First-principles data

* monoclinic Li2PbHgF8 (C2/m): DFT (r2SCAN) 6s-projected electron count per Pb site in the occupied bands 0.8, barycentre of the filled part of the Pb 6s band referenced to the valence band edge E_v -7.22 eV, 6p-projected electron count per Pb site in the occupied bands 0.7, barycentre of the filled part of the Pb 6p band referenced to the valence band edge E_v -4.01 eV, 5d-projected electron count per Hg site in the occupied bands 9.9, barycentre of the filled part of the Hg 5d band referenced to the valence band edge E_v -3.81 eV
* Y2Rh4Ga5 (Fmmm): DFT (r2SCAN) V/N 17.8 Å3/atom
* tetragonal SrBe(OH)4 (I4_1/acd): DFT (r2SCAN) ΔE(VB1–VB2) 0.00 eV
* orthorhombic La4BiAs3 (Pmmm): r2SCAN+rVV10 reflectance trough wavelength 550 nm, R_min at the reflectivity dip 32 %
* orthorhombic Sr2Co2GaC (Immm): DFT (r2SCAN) DOS at the Fermi level 0.39 per eV per atom
* orthorhombic MnSeO4 (Pmn2_1): r2SCAN+U average Bader volume of Mn 10.6 Å³, average Bader volume of Se 8.1 Å³, average Bader volume of O 14.3 Å³
* MgTi2Ir3 (P4/mmm): DFT (r2SCAN) 3d-projected local density of states at the Fermi level per eV per titanium atom 0.75, 5d-projected local density of states at the Fermi level per eV per iridium atom 0.36
* cubic Ni6AuZnN2 (Fm-3m): DFT (r2SCAN) ħω_p (intraband, unscreened) 3.83 eV, lowest volume plasmon energy E_p 14.83 eV, fraction of incident sunlight absorbed by an opaque specimen 49 %, visible light transmittance of a 10 nm film 42 %, average interband contribution to Im(ε) in the 800–2500 nm range 27
* monoclinic KAcPdO3 (C2/m): r2SCAN shifted to the HSE06 gap refractive index (589 nm, 4° from c) 2.01, refractive index at 589 nm nearly normal to the bc plane 2.29, refractive index along the b axis at 589 nm 2.42
* Hf3Zn2Al (P4/mmm): DFT (r2SCAN) DOS at the Fermi level 0.55 per eV per atom
* triclinic Sr3P4O13 (P-1): r2SCAN + SOC SOC-induced valence-band spin splitting 0.00 meV, VB spin-splitting coefficient α 0.00 eV Å, spin splitting Δ_CB 0.00 meV, spin-splitting coefficient α for conduction electrons 0.00 eV Å
* sillimanite-type LiZn(SO4)F: r2SCAN shifted to the HSE06 gap static refractive index n(0) 1.60, high-frequency dielectric constant 2.57, refractive index at 589 nm 1.61, birefringence Δn at long wavelengths 0.015, birefringence value (Δn) at λ = 589 nm 0.016, Abbe number (ν_d) 83
* tetragonal Ca2Ir4GaP3 (P-4m2): DFT (r2SCAN) average Bader volume of Ca 12.2 Å³, average Bader volume of Ir 20.4 Å³, average Bader volume of Ga 12.2 Å³, average Bader volume of P 15.1 Å³
* CrRhBr6 (C2): r2SCAN + SOC MAE density 0.041 MJ/m³, magnetic anisotropy energy (MAE) 0.054 meV per magnetic atom, net spin magnetization 0.17 T
* tetragonal Ba2FeO3F (P4/nmm): r2SCAN+U energy above the ground-state hull 0.0 meV/atom, density ρ 5.93 g/cc
* rhombohedral In6SnI8 (R-3): r2SCAN+rVV10 5p-projected electron count per I site in the occupied bands 5.2, barycentre of the filled part of the I 5p band referenced to the valence band edge E_v -2.25 eV